Simulation summary

According to HSE, a Si monovacancy near the interface between HfO2 and Si(001) (0.3 Å into the Si from interface 2, the lower (001) face of Si against HfO2, at a site bonded to 2 O + 2 Si, Fermi level at the VBM of Si, against Si) (remark: one site in one model; the defect moves or rebonds away from this site; includes a wider rearrangement of the stack; not checked against measurements) has a formation energy for a defect charge of +1 of 2.17 eV.

At the r²SCAN + a Boltzmann size-effect model level, the Ca-Ag compound CaAg2 [#74] (monocrystalline with (101) top facet, current flow in the plane of that facet and normal to [11-1], zero surface specularity) (remark: not checked against measurements; its bulk resistivity comes from a calculation that missed its lab check) shows a resistivity of a 5 nm wide square wire at 295 K of 46.8 μΩ·cm, a resistivity of a 10 nm wide square wire at 295 K of 27.8 μΩ·cm and a resistivity of a 20 nm wide square wire at 295 K of 18.1 μΩ·cm.

At the rev-vdW-DF2 on r²SCAN+rVV10 geometries level, the reaction Si-Si + H2 → Si-H + H-Si of one molecule with one Si-Si bond in Si44O66 model of amorphous SiOₓ with x = 1.5 (d(Si–Si) = 2.34 Å for a single typical bond, attacked Si: 2 O, 2 Si, leaving Si: 4 Si at 96/97/104° to the bond) (remark: the same calculation in r2SCAN+rVV10 missed its lab check on reaction energies; the glass is a bond-switching model) shows an E(product) − E(empty glass) − E(free molecule) of 0.62 eV.

At the r²SCAN with half a core hole level, an O atom (neighbours Zn at 1.88 Å (which has 3 O), Zn at 1.99 Å (4 O), In at 2.25 Å (6 O), In at 2.53 Å (5 O); 2.4 Å from the defect) at an O vacancy (charge +2; the missing O was bonded to 1 Ga and 3 Zn; nearest metals Zn at 2.1 Å, Zn at 2.3 Å, Ga at 2.9 Å, Zn at 2.9 Å and Zn at 3.4 Å) in amorphous multicomponent oxide with In, Ga and Zn cations in a mole ratio of 1:1:2 (broadened by 1 eV, energy scale aligned to the experimental peak of ZnO) (remark: not checked against measurements; a learned potential made the glass) shows an O K-edge σ_abs at peak 1 of 3 of 1.30 Mb, an O K-edge absorption cross section at the 2nd of 3 peaks of 1.06 Mb and an O K-edge XANES peak cross-section (peak 3 of 3) of 0.49 Mb.